We ran PBEsol on HSE06 geometries on the carbon-hafnium pair (C_N–Hf_Al) in wurtzite AlN (charge +1, spin 1/2, about C3v symmetry, nucleus: N with 4 Al at 1.89 to 1.90 Å, 2.94 Å from the atom with the most spin, mean of 3 alike) and found that its ¹⁴N Fermi contact hyperfine constant is 3.51 MHz, its ¹⁴N anisotropic hyperfine constant b (A∥ = a + 2b) is 3.57 MHz, its CQ(¹⁴N) is 0.33 MHz and its net unpaired spin inside the atomic Voronoi polyhedron is 0.068 electrons.
We ran DD-PBE0 on HSE06 geometries on the arsenic-hydrogen pair (As_N–H_i) in wurtzite GaN (charge 0, spin 1/2, about Cs symmetry, nucleus: N with 4 Ga at 1.90 to 1.96 Å, 1.96 Å from the atom with the most spin, mean of 2 alike) (remark: this charge is never the stable one) and found that its ¹⁴N Fermi contact hyperfine constant is 28.8 MHz, its ¹⁴N anisotropic hyperfine constant b (A∥ = a + 2b) is 3.03 MHz and its net unpaired spin inside the atomic Voronoi polyhedron is 0.067 electrons.
We ran DD-PBE0 on HSE06 geometries on the nitrogen-yttrium pair (N_O–Y_Hf) in monoclinic HfO2 (charge -1, spin 1/2, on the O site with 4 Hf at a mean 2.20 Å, about C1 symmetry, nucleus: N with 3 Hf at 2.15 to 2.22 Å and 1 Y at 2.45 Å, part of the defect and with the most spin) (remark: this charge is never the stable one) and found that its ¹⁴N Fermi contact hyperfine constant is 16.5 MHz, its ¹⁴N anisotropic hyperfine constant b (A∥ = a + 2b) is 36.2 MHz, its CQ(¹⁴N) is 6.10 MHz and its net unpaired spin inside the atomic Voronoi polyhedron is 0.810 electrons.
We ran hybrid DFT (HSE06) on the aluminum-phosphorus pair (Al_Si–P_Si) in Si2N2O in Cmc21, orthorhombic (charge -1, spin 1/2, about C1 symmetry, nucleus: N with 2 Si at 1.69 to 1.70 Å and 1 P at 1.89 Å, 1.89 Å from the atom with the most spin) (remark: this charge is never the stable one) and found that its ¹⁴N Fermi contact hyperfine constant is 95.2 MHz, its ¹⁴N anisotropic hyperfine constant b (A∥ = a + 2b) is 10.2 MHz, its CQ(¹⁴N) is -2.46 MHz, its asymmetry of the EFG tensor is 0.58, its net unpaired spin inside the atomic Voronoi polyhedron is 0.224 electrons and its PAW-sphere s spin population of the atom is 0.032 electrons.
When a substitutional mercury impurity at the silicon site (Hg_Si) in beta-Si3N4 (charge 0, spin 1, about Cs symmetry, nucleus: N with 2 Si at 1.71 Å and 1 Hg at 2.16 Å, 3.15 Å from the atom with the most spin) is calculated with DD-PBE0 on HSE06 geometries, the ¹⁴N Fermi contact hyperfine constant is 8.74 MHz, the ¹⁴N anisotropic hyperfine constant b (A∥ = a + 2b) is 14.2 MHz, the CQ(¹⁴N) is 4.27 MHz and the net unpaired spin inside the atomic Voronoi polyhedron is 0.555 electrons.
When the beryllium-silicon pair (Be_B–Si_B) in h-BN in P63/mmc, hexagonal (at the measured lattice, charge -1, spin 1/2, about C1 symmetry, nucleus: N with 3 B at 1.44 to 1.45 Å, 3.78 Å from the atom with the most spin) is calculated with hybrid DFT (HSE06) (remark: this charge is never the stable one), the ¹⁴N Fermi contact hyperfine constant is 2.41 MHz, the ¹⁴N anisotropic hyperfine constant b (A∥ = a + 2b) is 0.41 MHz, the CQ(¹⁴N) is -0.12 MHz, the asymmetry of the EFG tensor is 0.18, the net unpaired spin inside the atomic Voronoi polyhedron is 0.011 electrons and the PAW-sphere s spin population of the atom is 0.001 electrons.
When the nitrogen-nitrogen pair (N_O–N_O) in rutile GeO2 (charge -1, spin 1/2, about C1 symmetry, nucleus: N with 3 Ge at 1.90 to 1.92 Å, part of the defect and with the most spin) is calculated with r²SCAN on HSE06 geometries (remark: in a test radical the isotropic part was over 25% off the all-electron value), the ¹⁴N Fermi contact hyperfine constant is 54.8 MHz and the ¹⁴N anisotropic hyperfine constant b (A∥ = a + 2b) is 38.5 MHz.
We ran r²SCAN on HSE06 geometries on the nitrogen-nitrogen pair (N_O–N_O) in ZrHfO4 in Pc, monoclinic (polar orthorhombic phase, Hf and Zr in alternate (001) planes, charge +3, spin 1/2, on the O site with 2 Hf and 1 Zr at a mean 2.11 Å and the O site with 2 Hf and 2 Zr at a mean 2.19 Å, about C1 symmetry, nucleus: N with 1 N at 1.17 Å, 2 Hf at 2.26 to 2.70 Å and 1 Zr at 2.42 Å, part of the defect and with the most spin) (remark: in a test radical the isotropic part was over 25% off the all-electron value) and found that its ¹⁴N Fermi contact hyperfine constant is 19.0 MHz and its ¹⁴N anisotropic hyperfine constant b (A∥ = a + 2b) is 24.5 MHz.
When the nitrogen-silicon pair (N_As–Si_Ga) in zinc-blende GaAs in F-43m, cubic (charge 0, spin 1/2, about Cs symmetry, nucleus: N with 1 Si at 1.83 Å and 3 Ga at 2.14 to 2.16 Å, part of the defect, 1.83 Å from the atom with the most spin) is calculated with hybrid DFT (HSE06) (remark: this charge is never the stable one; probably depends on the cell's size), the ¹⁴N Fermi contact hyperfine constant is 174 MHz, the ¹⁴N anisotropic hyperfine constant b (A∥ = a + 2b) is 0.43 MHz, the CQ(¹⁴N) is 0.51 MHz, the asymmetry of the EFG tensor is 0.38, the net unpaired spin inside the atomic Voronoi polyhedron is 0.065 electrons and the PAW-sphere s spin population of the atom is 0.052 electrons.
We ran hybrid DFT (HSE06) on the nitrogen-yttrium pair (N_O–Y_Zr) in zircon-type ZrSiO4 (charge 0, spin 1, about Cs symmetry, nucleus: N with 1 Si at 1.78 Å, 1 Zr at 2.26 Å and 1 Y at 2.69 Å, part of the defect and with the most spin) and found that its ¹⁴N Fermi contact hyperfine constant is 19.2 MHz, its ¹⁴N anisotropic hyperfine constant b (A∥ = a + 2b) is -20.9 MHz, its CQ(¹⁴N) is -5.38 MHz, its asymmetry of the EFG tensor is 0.01, its net unpaired spin inside the atomic Voronoi polyhedron is 1.696 electrons and its PAW-sphere s spin population of the atom is 0.036 electrons.
We ran hybrid DFT (HSE06) on N on O's site next to N on O's site in θ-Al2O3 in C2/m (charge -1, spin 1/2, on the O site with 3 Al at a mean 1.79 Å and the O site with 3 Al at a mean 1.79 Å, about C2h symmetry, nucleus: N with 3 Al at 1.78 to 1.85 Å, part of the defect and with the most spin, mean of 2 alike) (remark: this charge is never the stable one) and found that its ¹⁴N Fermi contact hyperfine constant is 40.4 MHz, its ¹⁴N anisotropic hyperfine constant b (A∥ = a + 2b) is 23.5 MHz, its CQ(¹⁴N) is 2.49 MHz, its asymmetry of the EFG tensor is 0.29, its net unpaired spin inside the atomic Voronoi polyhedron is 0.468 electrons and its PAW-sphere s spin population of the atom is 0.020 electrons.
When the nitrogen-zinc pair (N_O–Zn_Sn) in rutile SnO2 (charge -2, spin 1/2, about C2v symmetry, nucleus: N with 1 Zn at 2.06 Å and 2 Sn at 2.08 Å, part of the defect and with the most spin) is calculated with r²SCAN on HSE06 geometries (remark: in a test radical the isotropic part was over 25% off the all-electron value), the ¹⁴N Fermi contact hyperfine constant is 55.6 MHz and the ¹⁴N anisotropic hyperfine constant b (A∥ = a + 2b) is 41.3 MHz.